Calculated properties

P21/c Hf0.5Zr0.5O2 with 3.12% of the cations replaced by Mg, charge-balanced by O vacancies at 1.56% site concentration, clamped to the polar phase's (001) plane at +1% biaxial strain, in its own lowest orientation, one quasi-random Zr16Hf15MgO63 cell by r2SCAN+rVV10 → crystal density 7.714 g/cm3, effective polar phonon frequency 338 1/cm
molybdenum disilicide [I4/mmm], randomly located oxygen interstitial defects (O_i), 5.8 per 100 lattice sites by PBEsol → crystal density 6.18 g/cm3, ΔV/V_0 vs. the defect-free crystal with equal site count (uncertainty ≥ 0.5 percentage points) 4.5 %
tetragonal (P42/nmc) ZrO2 with Y on 6.25% of the cation sites and compensating vacancies on 1.56% of the O sites, clamped to the polar phase's (111) plane at 0% biaxial strain, in its own lowest orientation, one quasi-random Zr30Y2O63 cell by r2SCAN+rVV10 → crystal density 6.020 g/cm3, effective polar phonon frequency 227 1/cm
tetragonal (P42/nmc) Hf0.5Zr0.5O2 with Gd on 12.5% of the cation sites and Nb on 12.5% of the cation sites, stress-free, one quasi-random Hf12Zr12Gd4Nb4O64 cell by r2SCAN+rVV10 → crystal density 8.027 g/cm3, effective polar phonon frequency 233 1/cm
Ni5Al3 [Cmmm], randomly placed Al atoms on Ni sites, 6.2 per 100 lattice sites, or 10% of the Ni sites by PBEsol → crystal density 6.38 g/cm3, ΔV/V_0 vs. the defect-free crystal with equal site count (uncertainty ≥ 0.5 percentage points) 3.5 %
wurtzite Ga0.75Sc0.25N with O on 12.5% of the anion sites and compensating vacancies on 4.17% of the cation sites, stress-free, one quasi-random Ga34Sc12N42O6 cell by r2SCAN+rVV10 → crystal density 5.168 g/cm3, effective IR-active phonon frequency for E ⊥ c 537 1/cm, effective polar-mode frequency along the c-axis 450 1/cm
Si-doped polar orthorhombic ZrO2 (Pca2₁) with Si on 6.25% of cation sites, (001) film at -3% biaxial strain, one quasi-random Zr30Si2O64 cell by r2SCAN+rVV10 → crystal density 6.085 g/cm3, effective polar phonon frequency 325 1/cm